DFT results

tetragonal ZrSi4C5 (I-4) | vdW-DF3-opt1 | mean atomic volume: 11.5 Å^3/atom
AlBP2 (P-4m2), +1% biaxial strain in the (001) plane | B3LYP | computed bandgap: 2.23 eV
cubic ordered Ba0.5Sr0.5Al2 (F-43m) | MACE-MPA-0 (machine-learned potential) | heat of formation: -0.22 eV per atom
rhombohedral LiZnAs (R-3m) | BEEF-vdW | mean atomic volume: 21.4 Å^3/atom
MoSi2-type Au2Al (I4/mmm), +0.8% uniaxial strain along [110] | PBEsol (remark: without LO-TO splitting) | highest-frequency Γ mode without LO–TO splitting: 203 1/cm
orthorhombic AsN2F5 (Immm) | HSE06+D3(BJ) | computed min. direct gap: 7.169 eV | Voigt–Reuss–Hill shear modulus: 5.77 GPa | isotropic Young's modulus in the Voigt–Reuss–Hill (VRH) scheme: 14.94 GPa | Poisson's ratio (Hill): 0.295
cubic Ba2AuP (Fm-3m) | SOGGA11 (remark: doubtful) | static dielectric constant ε0: 46.8
cubic Ti6Sn2O (Fm-3m) | PET-OMat-S (machine-learned potential) | mean atomic volume: 16.2 Å^3/atom
B2 MnPd, -1.2% (001) biaxial strain | MACE-MPA-0 (machine-learned potential) (remark: not the ground state) | energy relative to the unstrained structure: 0.789 meV per atom | average in-plane stress (tensile positive): -0.629 GPa
monoclinic AlAsO4 (P2/c) | HSE06 | computed bandgap: 4.86 eV
tetragonal TiCoNiAl3 (I4/mmm) | r2SCAN | spin polarization near EF: 5.10 % | highest Γ-point phonon frequency of the simulation cell: 382.1 1/cm | largest local spin magnetic moment μ_spin: 1.099 μB
LiInS2 (P-4m2) | PBEsol | elastic constant C13: 32.75 GPa | elastic constant C33: 48.35 GPa | elastic constant C44: 21.24 GPa | Poisson's ratio (Hill): 0.323 | longitudinal sound speed in the polycrystalline material: 4.322 km/s | polycrystalline transverse sound velocity: 2.210 km/s